Simulation summary

With r2SCAN, we obtain for tetragonal Co2HfSi2 in I4/mmm ((100)-plane biaxial strain: +1.5%, cell clamped out of plane) a lowest Γ-point phonon frequency excluding acoustic modes (imaginary reported as negative) of 132.4 cm⁻¹. With LDA, we obtain for orthorhombic V2Al in Cmcm a DOS within ~0.2 eV of EF of 0.879 states/eV per atom. Calculations on tetragonal Bi2O2Se in I4/mmm (uniaxial strain ∥ [100]: +0.5%) with AM05 yield an energy relative to the unstrained structure of 0.155 meV atom⁻¹ and a uniaxial stress (tension positive) of 0.607 GPa. Calculations on cubic Sr2AgAl in Fm-3m with r2SCAN yield a DOS within ~0.2 eV of EF of 0.790 states/eV per atom, an average Fermi velocity of 4.728 10⁵ m/s, a direction-averaged Drude plasma frequency of 4.216 eV and a product of resistivity and electron mean free path, averaged over directions of 15.41 10⁻¹⁶ Ω m². With PET-OMat-S+D3(BJ) (machine-learned potential), we obtain for HfSn4S6Se4 in P3m1 (+1.5% biaxial strain in the (0001) plane) a lowest Γ-point phonon frequency excluding acoustic modes (imaginary reported as negative) of 14.93 cm⁻¹. With PBEsol, we obtain for Ca6MgCd3Al2 in I4mm a volume per atom of 26.5 Å³ per atom. Calculations on orthorhombic InAl3AsSb3 in Amm2 with rev-vdW-DF2 yield a volume per atom of 29.9 Å³ per atom. Calculations on orthorhombic Ta3Pb in Cmmm with r2SCAN (remark: doubtful) yield a DOS within ~0.4 eV of EF of 0.681 states/eV per atom and a frequency of the highest optical mode at Γ in the computed cell of 185.5 cm⁻¹.